Formula & Space group & System & Method & Remark & Result \\
\hline
triclinic C10H6N2O2 & P-1, #2 & - & vdW-DF-cx & - & computed band gap 1.9 eV \\
monoclinic intermetallic MnFeCo2Ni6 & P21/m, #11 & - & HSE06 & - & net magnetic moment μ 1.5 μB/atom \\
cubic intermetallic TiCo & Pm-3m, #221 & under biaxial strain of -2% in the (110) plane & PBEsol & - & density ρ 7.107 g/cm^3; average distance from each atom to its closest neighbor 2.495 Å; minimum first-shell distance around Co 2.495 Å; longest Co bond length in the first coordination shell 2.568 Å; lattice strain Δd/d_0 of the (110) planes 2.239 % \\
tetragonal intermetallic Sc6Ru4FeCo & P4/mmm, #123 & under uniaxial strain of +3% in the [100] direction, other dimensions fixed & CHGNet 0.3.0 (machine-learned potential) & - & energy relative to the unstrained structure 6.141 meV per atom; stress along the uniaxial loading direction (positive for tension) 3.842 GPa \\
In2PSb & P3m1 & - & AM05 & doubtful: it includes the strain energy of another functional's geometry & E_form -0.1 eV per atom \\
Zn2MoO4 & C2/c & - & mBJ & - & computed band gap 0.7 eV \\
hexagonal intermetallic YPd2Tl3 & P6/mmm, #191 & - & HSE06 & - & atomic volume 23 Å³ per atom \\
orthorhombic SeSi & Cmc21, #36 & - & vdW-DF & - & atomic volume 27 Å³ per atom \\
orthorhombic As2BGa & Pmc21, #26 & - & HSE06 & - & atomic volume 18 Å³ per atom \\
Li2Ge2Te3 & C2/m & - & PET-MAD-S 1.6 (machine-learned potential) & - & G_Hill 15.60 GPa; VRH-averaged elastic modulus E 37.85 GPa; polycrystalline Poisson's ratio ν (Hill average) 0.213; polycrystalline P-wave velocity 3.099 km s⁻¹; transverse acoustic velocity v_T in polycrystalline form 1.872 km s⁻¹; θ_D from the mean sound velocity 200.8 K \\
In2GaAlN4 & Imm2 & - & TPSSh & - & computed band gap 1.0 eV \\
rhombohedral intermetallic Ir3Cu2 & R-3m, #166 & - & TM & doubtful: it includes the strain energy of another functional's geometry & E_form 0.1 eV per atom \\
monoclinic AsBiCuK4Li & Cm, #8 & - & WC & - & computed band gap 0.7 eV \\
C6H8N3S5Re & P-1 & - & HSE06+D3(BJ) & - & computed E_g (direct) 2.237 eV; G_Hill 5.01 GPa; VRH-averaged elastic modulus E 13.35 GPa; polycrystalline Poisson's ratio ν (Hill average) 0.333 \\
monoclinic intermetallic Co3Cu7 & C2/m, #12 & - & PBEsol & - & computed band gap 0.0 eV \\
Zr2Au2C & R-3m & - & r²SCAN & - & atomic volume 17 Å³ per atom \\
monoclinic barium indium oxide (BaIn2O4) & P21/m, #11 & under biaxial strain of +0.8% in the (100) plane & PBEsol & - & hole effective mass (harmonic mean over directions) 1.694 m_0; energy relative to the unstrained structure 1.004 meV per atom; average in-plane stress (tensile positive) 1.504 GPa \\
monoclinic intermetallic Ag4Au4Al & Cm, #8 & under biaxial strain of +2% in the (001) plane & HSE06 & - & DOS within ~0.2 eV of E_F 0.250 states/eV per atom; energy relative to the unstrained structure 3.912 meV per atom; average in-plane stress (tensile positive) 1.480 GPa \\
orthorhombic zirconium tantalum nitride (ZrTaN2) & Pmma, #51 & - & HSEsol+SOC & - & DOS within ~0.2 eV of E_F 0.282 states/eV per atom \\
VSb3Te8 & R-3m & - & vdW-DF & doubtful: it includes the strain energy of another functional's geometry & E_form 0.0 eV per atom \\
tetragonal intermetallic FePd6Cu & P4/mmm, #123 & - & r²SCAN & without LO-TO splitting & top zone-centre optical mode 227 cm-1 \\
orthorhombic intermetallic Ta3W2Mo & Cmmm, #65 & under biaxial strain of -0.5% in the (100) plane & r²SCAN & - & longest W bond length in the first coordination shell 2.809 Å; lattice strain Δd/d_0 of the (100) planes 0.630 % \\
tetragonal uranium cobalt phosphide (UCoP2) & P4/nmm, #129 & under uniaxial strain of +3% in the [001] direction, other dimensions fixed & MGGAC & doubtful & net magnetic moment μ 0.2 μB/atom \\
V2CrS4Se2 & P3m1 & +1.5% biaxial strain in the (0001) plane & r²SCAN+rVV10 & - & computed band gap 0.0 eV \\